Computed values

compound	symmetry	case	functional	atomic volume [Å³/atom]
SrCd<sub>3</sub>S<sub>4</sub>	P4/mmm	-	r²SCAN+D3(BJ)	21.8
In3Ga3N5As	P3m1	-	PBEsol	14.9
NaLiTiF<sub>6</sub>	P312	-	r²SCAN	11.4
HfTa<sub>2</sub>W<sub>3</sub>	Cmm2	-	PET-OMAD-S (machine-learned potential)	17.1
Si5C	I-4m2	+2.25% biaxial strain in the (001) plane	GFN1-xTB (tight binding)	18.3
Cu<sub>4</sub>SnBi	F-43m	-	HSE06	16.7
In<sub>2</sub>Ga<sub>2</sub>AsSb<sub>3</sub>	Pmm2	-	HSE06	30.3
HfZrTi2N2	Pm	-	r²SCAN+SOC	14.0